Computed values

Ga<sub>5</sub>N<sub>6</sub>Sc (R3) was studied in DFT (LDA) (remark: doubtful: it includes the strain energy of another functional's geometry), where its E<sub>f</sub> equals -1.13 eV atom⁻¹.
Within PET-OMat-S (machine-learned potential), MoNbS<sub>8</sub>W<sub>2</sub> (Pmm2) (remark: doubtful: it includes the strain energy of another functional's geometry) is found to have an E<sub>f</sub> of -0.88 eV atom⁻¹.
O<sub>14</sub>Sb<sub>3</sub>V<sub>2</sub>Y<sub>3</sub> (C2) was studied in PBE+U, where its E<sub>f</sub> equals -2.74 eV atom⁻¹.
Within MS2, CuF<sub>4</sub>Ga (Cmmm) (remark: doubtful: it includes the strain energy of another functional's geometry) is found to have an E<sub>f</sub> of -1.83 eV atom⁻¹.
Within PW91, AlBi₂ScO₆ (No. 146) is found to have an E<sub>f</sub> of -2.28 eV atom⁻¹.
ordered InGa₀.₅Al₀.₅O₃ (Cm) was studied in DFT-PBE (remark: doubtful: it includes the strain energy of another functional's geometry), where its E<sub>f</sub> equals -1.84 eV atom⁻¹.
Al<sub>4</sub>AsB<sub>4</sub>N<sub>7</sub> (Pm) was studied in DFT (LDA) (remark: doubtful: it includes the strain energy of another functional's geometry), where its E<sub>f</sub> equals -0.98 eV atom⁻¹.
Within DFT-PBEsol, AlAs<sub>2</sub>Ga<sub>5</sub>P<sub>4</sub> (Cm) is found to have an E<sub>f</sub> of -0.39 eV atom⁻¹.
Within DFT (LDA), Mo<sub>4</sub>Se<sub>3</sub>Te<sub>5</sub> (Pm) (remark: doubtful: it includes the strain energy of another functional's geometry) is found to have an E<sub>f</sub> of -0.37 eV atom⁻¹.
Within MACE-MPA-0 (machine-learned potential), GaInSc<sub>2</sub>Se<sub>6</sub> (R3) is found to have an E<sub>f</sub> of -1.01 eV atom⁻¹.
Ba<sub>2</sub>O<sub>6</sub>TiZr (Amm2) was studied in DFT-PBE, where its E<sub>f</sub> equals -3.22 eV atom⁻¹.
Within LAK, GeHfO<sub>8</sub>Si<sub>2</sub> (P222<sub>1</sub>) (remark: doubtful: it includes the strain energy of another functional's geometry) is found to have an E<sub>f</sub> of -2.73 eV atom⁻¹.
TiReSe4 (P-6m2) was studied in DFT-PBE (remark: doubtful: it includes the strain energy of another functional's geometry), where its E<sub>f</sub> equals -0.54 eV atom⁻¹.
BGeLiO<sub>4</sub> (I-4) was studied in DFT (LDA) (remark: doubtful: it includes the strain energy of another functional's geometry), where its E<sub>f</sub> equals -2.38 eV atom⁻¹.
TeMoO6 (Pmm2) was studied in DFT-PBEsol, where its E<sub>f</sub> equals -1.39 eV atom⁻¹.
Within DFT-PBE, GeSi4C5 (R3m) is found to have an E<sub>f</sub> of -0.13 eV atom⁻¹.